First-principles data

## gaseous Rh(HCOO)F5
ωB97M-V//ωB97X-D3(BJ) results
remark: a species has a lower, rearranged form
spin multiplicity of the ground state: 4

## wurtzite GaN (P63mc), Mn on Ga's site next to O on N's site, charge +1, spin 2, about Cs symmetry, nucleus: Ga with 4 N at 1.94 to 1.98 Å, 3.13 Å from the atom with the most spin, mean of 2 alike
DD-PBE0 on HSE06 geometries results
remark: the isotropic part lacks core polarization
gallium-69 contact hyperfine constant: 9.24 MHz
dipolar hyperfine coupling T(⁶⁹Ga) (A∥ = A$_{iso}$ + 2T): 0.65 MHz

## rutile-phase GeO$_{2}$ (space group P42/mnm) with 3.12% of the O atoms replaced by F (2.2×10²¹ cm⁻³), periodic charge-neutral doping, pristine r2SCAN lattice constants, SOC not included
TASK on r²SCAN geometries results
remark: not checked against measurements
cell volume times rms matrix element of the dopant potential between conduction states separated by 0.90 Å⁻¹ and lying 1.89 eV from the band edge: 32 eV Å³

## amorphous InGaZnO4, Ga atom (bonded to 5 O; 3.97 Å from the defect) at an O vacancy (charge +2; the missing O was bonded to 2 Ga and 1 Zn; nearest metals Zn at 2.1 Å, Ga at 2.4 Å, Zn at 2.9 Å, Ga at 2.9 Å and In at 3.1 Å)
r2SCAN meta-GGA results
remark: not checked against measurements; a learned potential made the glass; without the cell's charged background, about 0.2 eV higher per unit of positive charge; with the core hole its sign may differ
initial-state chemical shift of the Ga 1s binding energy from its mean in the defect-free film: 0.17 eV
change in the atom's initial-state Ga 1s binding energy on introducing the defect: 0.28 eV

## otherwise H-terminated Si(110), reaction SiH2Cl2(g) → SiH2Cl* + Cl* (dissociative adsorption) at two top atoms that face each other across a trough (bare Si and bare Si), in-plane supercell area 1.25 nm²
rev-vdW-DF2//r²SCAN+rVV10 results
remark: not checked against measurements
adsorption energy before reaction (negative if bound): -0.30 eV
overall reaction energy, from the separated reactants to the product: -2.35 eV

## uncovered (110) face of molybdenum, I atom (bonded to H, and to 2 Mo of the surface) of intact adsorbed HI, at a coverage of 0.89/nm²
RPBE ΔSCF on r²SCAN+rVV10 geometries results
remark: not checked against measurements; at best metastable, as a reacted form is lower
BE(I 3d5/2) + Φ(adsorbate-free surface) − BE(I 3d5/2, I bonded to H in HI gas): -2.17 eV

## bare Cu(111), Si atom (bonded to 3 O and C) of intact adsorbed (3-aminopropyl)triethoxysilane, coverage 0.67 per nm²
r²SCAN+rVV10 results
smallest bonded Si–O distance: 1.63 Å
longest Si-O bond distance: 1.65 Å
length of the Si–C bond: 1.85 Å
height relative to the topmost heavy atom of the surface before adsorption: 4.1 Å

## reaction Ti(N(CH3)2)4(g) + 3/2 SiH3Cl(g) → TiSi(s) + 1/2 SiHCl3(g) + 4 CH3NCH2(g) + 4 H2(g)
CCSD(T) with measured sublimation enthalpies and rev-vdW-DF2's formation energy of the solid results
Δ$_{r}$H(298 K): 4.05 eV

## bare Ru(0001), C atom (in C6H18HfN3; bonded to 3 H and N; C-N 1.45 Å; one of 5 alike) of the adsorbed product of the step Hf(NMe2)4 → Hf(NMe2)3* + NMe2*, coverage 0.99 per nm²
r²SCAN ΔSCF on r²SCAN+rVV10 geometries results
remark: not checked against measurements; the product may have lower forms; the hole is probably overscreened in this small cell; a charge-transfer final state, so the main line may lie higher
core-level C 1s binding-energy shift (relative to C bonded to 3 H and N in gaseous Hf(NMe2)4, a mean over 8 such atoms, after adding the adsorbate-free surface's work function): 0.56 eV
final-state (screening) part of the C 1s shift (relative to C bonded to 3 H and N in gaseous Hf(NMe2)4, a mean over 8 such atoms, after adding the adsorbate-free surface's work function): -1.46 eV

## monoclinic HfO$_{2}$, tungsten-magnesium pair ($\mathrm{W_{Hf}}$–$\mathrm{Mg_{Hf}}$), charge -2, spin 1, about C1 symmetry, nucleus: O with 1 W at 1.96 Å, 1 Hf at 1.99 Å and 1 Mg at 2.17 Å, 1.96 Å from the atom with the most spin
PBEsol on HSE06 geometries results
¹⁷O isotropic hyperfine coupling constant: 1.66 MHz
¹⁷O dipolar hyperfine coupling T (A∥ = a$_{iso}$ + 2T): -2.82 MHz
quadrupolar coupling constant χ of oxygen-17: -2.34 MHz
Voronoi spin population of the atom: 0.074 electrons

## short-circuited Pt(111)/wurtzite AlN(0001)/Pt(111) capacitor, 8 cation planes thick, fcc Pt strained to fit the film, single domain, with 1/3 F added for each outermost cation at its top interface, polarized away from the top interface
PBEsol on r²SCAN+rVV10 geometries results
remark: not checked against measurements; an interface reacted; an electrode reconstructed in the reference capacitor; includes any change in the interface's reconstruction
energy change from the stoichiometric interface (relative to F2 at 0 K, uncorrected): -1.32 eV per F added

## the reaction Rh(cod)(Cp)* + O* → Rh(cyclo[CH2CH2CHCHCH2CHCHCH])(Cp)* + OH* on Rh(211) precovered with 7.9 O per nm², 1.78 nm² cell, cod: 1,5-cyclooctadiene
harmonic transition-state theory on RPBE//rev-vdW-DF2 results
remark: the surface itself rearranges; the layer rearranges into a higher form than its reference, and a lower one may exist; an adsorbate's ring lies on the surface, and has nearly left its metal; the barrier may be too high, as the path starts above the reactants' lowest state; may be too fast, as any rise to the separated fragments isn't counted
log10 of the site-normalized forward rate constant in s⁻¹ at unit coverages, 200 °C: 13.0
log10 of the site-normalized forward rate constant in s⁻¹ at unit coverages, 300 °C: 13.1
log10 of the site-normalized forward rate constant in s⁻¹ at unit coverages, 400 °C: 13.1